We ran PBE0-D3(BJ)//ωB97X-D3(BJ) on the gas-phase dissociative electron attachment e⁻ + AsHEt → AsH⁻ + C2H5 (remark: not checked against measurements) and found that its reaction threshold energy from thermochemistry at 0 K is 1.34 eV.
When the capture of a free electron by vapor-phase CF3CO with dissociation to CF3⁻ + CO (parent molecule: trifluoroacetyl radical) is calculated with ωB97M-V//ωB97X-D3(BJ) (remark: not checked against measurements), the reaction threshold energy from thermochemistry at 0 K is -1.56 eV.
When the gas-phase dissociative ionization e⁻ + InH2(hmds) → InH(hmds) + H⁺ + 2 e⁻ (hmds: bis(trimethylsilyl)amido) is calculated with ωB97M-V//ωB97X-D3(BJ) (remark: not checked against measurements), the reaction threshold energy from thermochemistry at 0 K is 16.45 eV.
When the gas-phase dissociative electron attachment e⁻ + TiCp(OH) → Ti(OH)⁻ + Cp is calculated with B2GP-PLYP-D3(BJ)//ωB97X-D3(BJ) (remark: not checked against measurements), the reaction threshold energy from thermochemistry at 0 K is 3.93 eV.